FeCoPt2 (P4/mmm, No. 123) / AM05 / average DOS within approximately ±0.4 eV of the Fermi level 0.895 states/eV per atom / spin polarization P close to the Fermi level -40.76 % / maximum site-projected spin moment 3.015 μ_B
In2Sb2S3Se3 (R3m, No. 160), -2% isotropic strain within the (0001) plane / HSE06+D3(BJ) / mean atomic volume 23.1 Å^3/atom